First-principles data

CrVNbWC3 (No. 6) by MACE-MPA-0 (machine-learned potential) -> volume 10.7 Å³ per atom
NbHf2C3 (No. 164) by r²SCAN -> lattice constant a 3.236 Å, lattice constant c 7.940 Å
Z phase (CrNbN), (101) surface plane, 5.5 Å film by MACE-MPA-0 (machine-learned potential) -> surface energy 2.65 J/m²
Cu5YLa4 (No. 123) by PET-OMat-S (machine-learned potential) -> elastic constant C44 21.31 GPa, Poisson's ratio (Hill average) 0.336, longitudinal speed of sound in a polycrystal 3.525 km/s, transverse speed of sound in a polycrystal 1.752 km/s, elastic Debye temperature 203.8 K
BiCuTlCl6(100) (No. 5), 10.4 Å film by PET-OMat-S (machine-learned potential) -> surface energy 0.14 J/m²
Zr2RhNi6 (C2/m), (001) surface, 18.0 Å film by LDA -> work function 4.75 eV
ordered Ga0.6Al0.4As(100) (No. 119), 4.0 Å film by GGA-PBEsol -> electron affinity 3.80 eV
TiHf2N (No. 71) by GGA-PBEsol -> bulk modulus 165 GPa